crystal & space group & system & theory & remark & result \\
\hline
polar orthorhombic (Pca21) ZrO2 with La on 6.25% of the cation sites and W on 3.12% of the cation sites & - & stress-free, one quasi-random Zr29La2WO64 cell, single domain, axis 1 the long one and 3 along the polarization as counted from fluorite & r2SCAN+rVV10 & - & clamped-ion piezoelectric constant e33 0.65 C/m2; ionic contribution to the piezoelectric coefficient e33 -2.64 C/m2; clamped-ion elastic constant C33 415 GPa \\
baddeleyite (zirconia) & - & (V$_\text{O}$ + C$_\text{O}$) complex, charge +1, spin 1/2, on the O site with 4 Zr at a mean 2.21 Å and the O site with 3 Zr at a mean 2.09 Å, about C1 symmetry, nucleus: Zr with 6 O at 2.06 to 2.32 Å and 1 C at 2.39 Å, 2.39 Å from the atom with the most spin & r2SCAN on HSE06 geometries & this charge is never the stable one; the isotropic part lacks core polarization; in a test radical the isotropic part was over 25% off the all-electron value & b(⁹¹Zr) (axial hf coupling, A∥ = a + 2b) -5.73 MHz \\
Al$_{2}$O$_{3}$ (amorphous, surface OH: 7.2 nm⁻²) & - & band of the Al-O stretch of OH bonded to Al (mixed with the bend of OH bonded to Al; motion of the slab's own bonds; the 2nd highest in wavenumber of 3 such; one mode per cell), 1.1 nm² per periodic cell & r2SCAN+rVV10 & not checked against measurements; one small patch, and a learned potential made the glass & IR intensity per cell from the dynamic dipole normal to the surface 6.6 km/mol \\
amorphous phase of In-Ga-Zn-O with 3:1:2 cation stoichiometry & - & O atom (bonded to 2 In and 2 Zn; 2.52 Å from the defect) at an O vacancy (charge +2; the missing O was bonded to 3 In and 1 Zn; nearest metals In at 2.4 Å, In at 2.5 Å, In at 2.6 Å, Zn at 2.8 Å and In at 3.5 Å) & LAK on r2SCAN geometries & such values missed their lab check; a learned potential made the glass & ¹⁷O NMR quadrupolar coupling parameter C_Q -2.29 MHz \\
β-silicon nitride & P6$_{3}$/m, #176 & Mg$_\text{i}$, direction-averaged, q = +2, n$_{def}$ = 1e20 cm⁻³, carrier-phonon scattering not included & r2SCAN + T-matrix and Boltzmann transport & this method missed its lab check on dopants that give free carriers; the defect's scattering is probably a little low; this method makes the pure crystal's conductivity far too high; rough, as an atom is too loosely held to be harmonic & additional thermal resistivity at 300 K 2.0 m K/kW \\
wurtzite Al0.75Sc0.25N with Ge on 12.5% of the cation sites and compensating vacancies on 4.17% of the cation sites & - & stress-free, one quasi-random Al28Sc12Ge6N48 cell, single domain & DFT-r2SCAN & not checked against measurements & second-order elastic constant C11 304 GPa; second-order elastic constant C12 132 GPa; second-order elastic constant C13 105 GPa; second-order elastic constant C33 241 GPa; second-order elastic constant C44 95 GPa \\
F⁺ fragment ion production via e⁻ + CoF$_{2}$(NH$_{2}$) → CoF(NH$_{2}$) + F⁺ + 2e⁻ in the gas phase & - & - & PBE0-D3(BJ)//ωB97X-D3(BJ) & not checked against measurements & 0 K thermochemical threshold energy 20.85 eV \\
gas-phase abstraction Ru(CH2CHCHCH2)(PhEt) + H → Ru(cyclo[C(CH2CH2)CHCHCHCHCH])(CH2CHCHCH2) + H2 & - & PhEt: ethylbenzene & PBE0-D3(BJ)//ωB97X-D3(BJ) & the same calculation in ωB97M-V missed its lab check on transition metals' reaction enthalpies & enthalpy change from reactants to products at 298 K -7.2 kJ mol⁻¹ \\